- ScCoAl5 intermetallic (space group P4/mmm), neutral missing Al atom (12-fold site), 28-atom supercell, referenced to the pure elements: HSE06 hybrid DFT (remark: doubtful: it includes the strain energy of another functional's geometry) formation energy 2.07 eV
- Zr2NbPd intermetallic (space group P4/mmm), (110) surface plane, 4.7 Å thick: GGA-PBEsol work function Φ 3.87 eV
- CoTi2Si2 (space group P4/mbm), neutral Co-on-Si antisite, 30-atom cell: r2SCAN meta-GGA avg. 1NN radial relaxation around the defect (+ outward, − inward) -0.030 Å, maximum atomic displacement in the host lattice 0.124 Å
- HfRuGa intermetallic (space group P-62m): SevenNet-l3i5 (machine-learned potential) bulk modulus B_0 184 GPa
- NbRu4CuAl4 (space group Amm2), neutral Al vacancy (next to 2 Cu and 6 Ru), 40-atom cell, from the pure elements: GGA-PBEsol formation energy 3.29 eV
- Cu3AsS4 (space group P-43m), Au incorporated on the As sublattice, 1/4 substitution: OFR2 (remark: doubtful: it includes the strain energy of another functional's geometry) substitution energy E_sub 0.62 eV
- Fe7Ir (space group P4/mmm), Ag substituting for Ir, 1 in 4: r2SCAN meta-GGA density of electronic states g(E) within roughly 0.4 eV on either side of the Fermi level 0.639 states/eV per atom, spin polarization P close to the Fermi level -50.54 %, net spin magnetisation per cell 78.87 Bohr magnetons, maximum site-projected spin moment 2.938 Bohr magnetons
- Cu2CrSe4 (copper chromium selenide) (space group P-42m): r²SCAN+rVV10 cell parameter a 5.376 Å, c-axis lattice parameter 5.406 Å, crystallographic density D_x 5.261 g/cm³, mean NN distance 2.291 Å, average interlayer spacing 5.406 Å
- Pt5Al intermetallic (space group C2/m), (110) surface plane, 10.9 Å thick: GGA-PBEsol theoretical band gap E_g 0.00 eV
- Ti2VSi2Ge (space group Cmmm): GGA-PBEsol volume 14.0 Å³ per atom
- MgPt2Ni intermetallic (space group P4/mmm), neutral O interstitial defect, cell size N_atoms = 32: GGA-PBEsol density of electronic states g(E) within roughly 0.4 eV on either side of the Fermi level 0.885 states/eV per atom, spin polarization P close to the Fermi level -16.03 %, net spin magnetisation per cell 5.504 Bohr magnetons, maximum site-projected spin moment 0.525 Bohr magnetons
- FeIr3Zn2 intermetallic (space group Cmmm), (010) surface plane, 12.7 Å thick: GGA-PBEsol E_surf 2.41 J m⁻²